Computed values

crystal, case, theory, remark, result
"amorphous HfO2–Nb2O5–Y2O3 (67.5 mol% HfO2, 20.5 mol% Nb2O5, 11.9 mol% Y2O3)", -, r2SCAN+rVV10, a learned potential made the glass, mean Born charge (Hf) 5.08 e; mean Born charge (Nb) 5.79 e; mean Born charge (O) -2.48 e; mean Born charge (Y) 4.06 e
amorphous Ge19Se51S30 (at.%), -, r2SCAN+rVV10, a learned potential made the glass, density 3.592 g/cm³; Young's modulus 12.404 GPa; mean coordination 2.380; mean bond length 2.299 Å; formation energy -0.099 eV/atom
amorphous GeO2, "interstitial N, mean over sites", HSE06, this method failed its lab check; a learned potential made the glass; often metastable, transition level above valence band (-1/-2) 5.45 eV; transition level below conduction band (-1/-2) -0.22 eV
amorphous Si42B21Al20P17 oxide, -, r2SCAN with HSE06's shift, a learned potential made the glass, calculated Tauc gap 7.494 eV; refractive index at 633 nm 1.462
"amorphous Ta2O5–ZrO2 (53.8 mol% Ta2O5, 46.2 mol% ZrO2)", -, r2SCAN+rVV10, a learned potential made the glass, harmonic heat capacity (100 K) 0.137 J/(g K); harmonic heat capacity (150 K) 0.204 J/(g K); harmonic heat capacity (200 K) 0.256 J/(g K); harmonic heat capacity (250 K) 0.295 J/(g K); harmonic heat capacity (300 K) 0.324 J/(g K); harmonic heat capacity (400 K) 0.362 J/(g K)
"amorphous La2O3–TiO2–Y2O3 (39.3 mol% La2O3, 51.9 mol% TiO2, 8.9 mol% Y2O3)", -, r2SCAN+rVV10, a learned potential made the glass; this method failed its lab check; its conductivities tend to be low, Allen-Feldman thermal conductivity (600 K) 0.889 W/(m K)
"amorphous GeO2–TiO2 (54 mol% GeO2, 46 mol% TiO2)", -, r²SCAN, a learned potential made the glass, static dielectric constant 11.823
"amorphous SiO2–B2O3–Al2O3 (67.5 mol% SiO2, 23.8 mol% B2O3, 8.6 mol% Al2O3)", -, r2SCAN+rVV10, a learned potential made the glass; the cells have voids, density 2.21 g/cm³
"amorphous SiO2–Al2O3–P2O5 (91.3 mol% SiO2, 5.4 mol% Al2O3, 3.3 mol% P2O5)", -, r2SCAN+rVV10, a learned potential made the glass; the cells have voids, harmonic heat capacity (500 K) 0.970 J/(g K); harmonic heat capacity (600 K) 1.04 J/(g K)
amorphous Ge24Se65Te11, -, r2SCAN+rVV10, a learned potential made the glass, harmonic heat capacity (500 K) 0.295 J/(g K); harmonic heat capacity (600 K) 0.297 J/(g K)
amorphous MgAl2O4, "interstitial Cu, mean over sites", HSE06, this method failed its lab check; a learned potential made the glass, transition level above valence band (+1/-1) 4.34 eV; transition level below conduction band (+1/-1) 0.84 eV
amorphous Al0.52Si0.35Hf0.13O0.7N0.7, -, r2SCAN+rVV10, a learned potential made the glass, electronic dielectric constant 3.76; static dielectric constant 11.3
amorphous Zn52In48 oxide, -, r²SCAN, a learned potential made the glass, static dielectric constant 14.860
amorphous Hf58Al16La13Ti13 oxide, -, r2SCAN with HSE06's shift, a learned potential made the glass, calculated Tauc gap 4.368 eV; refractive index at 633 nm 2.060
amorphous Al78P12Si10 oxide, -, r2SCAN+rVV10, a learned potential made the glass, harmonic heat capacity (100 K) 0.233 J/(g K); harmonic heat capacity (150 K) 0.398 J/(g K); harmonic heat capacity (200 K) 0.545 J/(g K); harmonic heat capacity (250 K) 0.667 J/(g K); harmonic heat capacity (300 K) 0.766 J/(g K); harmonic heat capacity (400 K) 0.907 J/(g K)
"amorphous Ga2O3–SnO2–ZnO (21.2 mol% Ga2O3, 40 mol% SnO2, 38.8 mol% ZnO)", -, r2SCAN+rVV10, a learned potential made the glass, mean Born charge (Ga) 2.97 e; mean Born charge (O) -2.03 e; mean Born charge (Sn) 3.95 e; mean Born charge (Zn) 2.19 e